DFT results

Q: What does PBEsol (partly with r2SCAN force constants) + T-matrix and Boltzmann transport give for O$_\text{As}$ in zinc-blende aluminum arsenide (charge -1, O relaxed off the site, no free-carrier scattering, 1e20 defects/cm³) (remark: the same calculation in r2SCAN missed its lab check on dopants that give free carriers; the defect's scattering is probably a little low)?
A: The κ$_{ph}$ at room temperature for a 20 nm phonon-boundary scattering length is 5.50 W m⁻¹ K⁻¹, the κ$_{ph}$ at room temperature for a 100 nm phonon-boundary scattering length is 10.3 W m⁻¹ K⁻¹ and the κ$_{ph}$ at room temperature for a 1000 nm phonon-boundary scattering length is 17.8 W m⁻¹ K⁻¹.

Task: estimate the r2SCAN-D4//ωB97X-D3(BJ) result for the gas-phase reaction MoH2Cp2 + Si(OH)(NH2)3 → MoH(OSi(NH2)3)Cp2 + H2 (second reactant: a molecular model of a silanol on nitride; surface modeled: silicon nitride) (remark: not checked against measurements).
Answer: heat of reaction ΔH at 298 K 10.6 kJ mol⁻¹

Task: estimate the r2SCAN result for an O atom (bonded to 2 In, 1 Ga and 1 Zn; 2.49 Å from the defect) at an O vacancy holding two H (charge 0; as two H on metals; the missing O was bonded to 3 In and 1 Ga; nearest metals Ga at 1.8 Å, In at 2.3 Å, In at 2.7 Å, In at 2.7 Å and In at 3.4 Å) in amorphous mixed oxide of indium, gallium and zinc in the atomic proportions 3:1:1 (remark: such values missed their lab check; a learned potential made the glass; the sign means little, as η is near 1).
Answer: ¹⁷O quadrupole coupling constant (C_Q) -1.70 MHz and electric-field-gradient (EFG) asymmetry η 0.99

Q: What does LC-ωPBE-D3(BJ)/SMD//B3LYP-D4 give for In–O bond cleavage in the In silicate cluster model [In(OH)$_3$-OSi(OH)$_3$]⁻ by OH⁻ in aqueous solution (3 further explicit waters, etchant at 1 mol/L, hydrolysis) (remark: this method missed its lab check; continuum solvation is poor at so high a charge; includes the metal's uptake of water; the metal may hold too few waters; forms with a further bridge, which can be much lower, were left out)?
A: The ΔG$_{RC}$ relative to isolated reactants (T = 25 °C) is -2.6 kJ mol⁻¹, the Gibbs energy of the activated complex for indium–oxygen bond rupture minus that of the isolated reactants at 25 °C is 30.7 kJ mol⁻¹ and the G$_{rel}$ of the product complex (25 °C, reference: infinitely separated reactants) is 18.1 kJ mol⁻¹.